First-principles data

[DD-PBE0 on HSE06 geometries] diamond cubic Si (space group Fd-3m), W on Si's site, charge -1, spin 1/2, about D2d symmetry, nucleus: Si with 4 Si at 2.36 Å, 6.66 Å from the atom with the most spin, mean of 8 alike (remark: the isotropic part lacks core polarization): isotropic hyperfine constant a(²⁹Si) = 1.71 MHz, axial component b of the ²⁹Si hyperfine tensor (A∥ = a + 2b) = 0.04 MHz
[r2SCAN] scandium trialuminide (Al3Sc) (space group #221), L12 phase, under P = −2 GPa, tensile loading along [100], remaining stress components relaxed, stress and strain referred to the hydrostatic state (remark: past the first instability in r2SCAN): minimum eigenvalue of the acoustic tensor at 12.5% tensile strain = -1.3 GPa, minimum eigenvalue of the acoustic tensor at 15% tensile strain = 0.4 GPa, minimum eigenvalue of the acoustic tensor at 22.5% tensile strain = 6.8 GPa
[HSE06 ΔSCF] nitrided SiO2 on Si0.75Ge0.25(110) with the in-plane lattice constant of Si, O atom (bonded to 2 Si at 1.61 to 1.68 Å with an angle of 148°; 3.4 Å from the defect's centre; 0.5 Å into the amorphous SiO2 from the interface) at a Si dangling bond (backed by two Si and one Ge) (charge -1; 0.6 Å into the Si0.75Ge0.25 from the interface) in a stack (remark: atoms' shifts narrowly missed their lab check; one small model of the interface): O 1s core-level shift relative to the same atom in the defect-free structure = -0.57 eV
[HSE06 + transition-state theory with r2SCAN prefactors] oxygen vacancy in 1:3:2 amorphous In-Ga-Zn oxide (In:Ga:Zn cation ratio), independent structural model 1 with 168 atoms (remark: a learned potential made the glass; not checked against measurements; corrected for the glass's own relaxation): log₁₀(D / cm² s⁻¹) at 100 °C for EF = E_CBM, including trapping at q = 0 = -22.5, log₁₀(D / cm² s⁻¹) at 200 °C for EF = E_CBM, including trapping at q = 0 = -18.1, log₁₀(D / cm² s⁻¹) at 300 °C for EF = E_CBM, including trapping at q = 0 = -15.2, log₁₀(D / cm² s⁻¹) at 400 °C for EF = E_CBM, including trapping at q = 0 = -13.2
[RPBE on r2SCAN+rVV10 geometries] one Hf atom on free-standing monolayer 1T-HfS2 with two S vacancies, one in each face and as close as they can be (remark: not checked against measurements; assumes that the spin changes freely; a site away from the opening is lower): penetration barrier through the sheet from the most stable site = 1.80 eV
[HSE06] monoclinic ZrO2 (space group P21/c), vanadium (V, which isn't a vacancy) on Zr's site, charge 0, spin 1/2, about C1 symmetry: integrated spin density summed over all O sites = -0.02 electrons, integrated spin density summed over all V sites = 1.00 electrons, integrated spin density summed over all Zr sites = 0.01 electrons
[r2SCAN] amorphous In-Ga oxide (In:Ga = 1:2), In atom (bonded to 7 O; 3.41 Å from the defect) at an O vacancy holding one H (charge +1; as H on metal; the missing O was bonded to 2 Ga; nearest metals Ga at 1.8 Å, Ga at 2.0 Å, Ga at 2.7 Å, In at 3.3 Å and In at 3.6 Å) (remark: such values missed their lab check, which had only other elements; a learned potential made the glass): indium-115 quadrupolar coupling C_Q = -66 MHz, η (EFG) = 0.17
[harmonic transition-state theory on RPBE//rev-vdW-DF2] HCOOH* decomposition to COOH* + H* over Rh(111) in the presence of coadsorbed ethylcyclopentadienyl (EtCp) at 1.9 nm⁻², 1.57 nm² of surface per periodic cell (remark: the reactant is unbound in this method, so this means little): base-10 logarithm of the forward reaction rate constant in s⁻¹ at 200 °C = 7.3, base-10 logarithm of the forward reaction rate constant in s⁻¹ at 300 °C = 8.3, base-10 logarithm of the forward reaction rate constant in s⁻¹ at 400 °C = 9.0
[G0W0@ωB97X-D3(BJ)//ωB97X-D3(BJ)] gaseous GaH(NMe2), name: (dimethylamido)hydridogallium (remark: not checked against measurements): negative of the energy of occupied level 7 relative to vacuum, counted from the highest, degenerate levels grouped = 13.9 eV, negative of the energy of occupied level 8 relative to vacuum, counted from the highest, degenerate levels grouped = 13.9 eV, negative of the energy of occupied level 9 relative to vacuum, counted from the highest, degenerate levels grouped = 15.1 eV, negative of the energy of occupied level 10 relative to vacuum, counted from the highest, degenerate levels grouped = 15.5 eV, negative of the energy of occupied level 11 relative to vacuum, counted from the highest, degenerate levels grouped = 16.3 eV, negative of the energy of occupied level 12 relative to vacuum, counted from the highest, degenerate levels grouped = 20.1 eV
[ωB97X-D3(BJ)] the transition state of the gas-phase protolysis Hf(CH3O)(OH)3 + H2O → Hf(OH)4 + CH3OH, singlet path: forming H–O bond length = 1.16 Å, Mayer bond order of the forming H-O bond = 0.52
[HSE06 ΔSCF on r2SCAN+rVV10 geometries] hydroxylated α-Al2O3(0001), with 5.1 terminal OH and 5.1 bridging OH per nm², surface O atom (bonded to 3 Al; 2.5 Å below the adsorbate-free surface's top heavy atom) beside intact adsorbed aniline, coverage 0.73 per nm² (remark: at best metastable, as a reacted form is lower; a bond of the surface opens): EB(O 1s) (adsorbate-free surface E_vac = 0, calibrated to one experimental line) = 535.83 eV, O 1s chemical shift referenced to the substrate's own O 1s line = -0.66 eV
[r2SCAN on HSE06 geometries] IGZO (InGaZnO4) (space group #10), Hf atom occupying an In lattice site next to Zn on the Ga site, Ga and Zn ordered in rows, charge +1, spin 1/2, on the In site with 6 O at a mean 2.19 Å, about Cs symmetry, nucleus: Ga with 5 O at 1.88 to 1.99 Å, 1.94 Å from the atom with the most spin: ⁶⁹Ga quadrupolar coupling constant CQ = 20.3 MHz, local spin population from Voronoi analysis = -0.010 electrons